Computed values

gallium(III) arsenide (GaAs), arsenic–vacancy complex (As_Ga–Vac_Ga), charge -2, spin 1/2, about Cs symmetry, nucleus: As with 3 Ga at 2.46 Å and 1 As at 2.58 Å, with the most spin | HSE | quadrupole coupling constant e²qQ/h of ⁷⁵As: 86.7 MHz | electric field gradient asymmetry parameter: 0.13 | net spin within the atom's Voronoi cell: 0.188 electrons | s-orbital spin population in the atom's PAW sphere: 0.013 electrons | p contribution to the site's PAW-sphere spin magnetisation: 0.090 electrons